Computed values

With PBEsol ΔSCF on r2SCAN+rVV10 geometries, we obtain for a Hf atom (in C12H14Hf; bonded to 10 C, and to 2 O of the surface) of the adsorbed product of the step O-H* + O-Hf(MeCp)2(OMe)* → (O)2Hf(MeCp)2* + MeOH (earlier: Hf(MeCp)2Me(OMe) binds at O-H and loses Me as CH4) on hydroxylated monoclinic HfO2(-111) surface (2.3 terminal OH/nm², 2.3 bridging OH/nm²) (adsorbed at a surface density of 0.76 × 10¹⁴ per cm²) (remark: its lab check passed, but had no case like this; its calibration, in a metal, may not carry over; the product may have lower forms; less sure for a transition metal in a compound) a core-level Hf 4f7/2 binding energy (from the vacuum level of the adsorbate-free surface, calibrated to one measured line) of 20.97 eV. With PBEsol ΔSCF on r2SCAN+rVV10 geometries, we obtain for a Hf atom (in C12H34HfN4; bonded to 4 N, and to O of the surface) of reacted Hf(NEtMe)4 (turned into C12H34HfN4 (with H2 from the slab, on O)) on α-cristobalite SiO2(101) slab with single (Q3) silanols at a coverage of 4.9 nm⁻² (adsorbed at a surface density of 0.61 × 10¹⁴ per cm²) (remark: its lab check passed, but had no case like this; its calibration, in a metal, may not carry over; other products may be lower; less sure for a transition metal in a compound) a core-level Hf 4f7/2 binding energy (from the vacuum level of the adsorbate-free surface, calibrated to one measured line) of 21.55 eV.